Simulation summary

Si3Sn in Cm, no. 8 was studied in PBEsol, where its formation energy from the elements equals 0.3 eV/atom.